Simulation summary

We ran r²SCANh on scheelite-type Mo2BiNaO8 [I-4] and found that its magnetic moment is 0.0 μB per atom.
When chalcopyrite CuInSe2 [I-42d] is calculated with HSE06+D3, the magnetic moment is 0.0 μB per atom.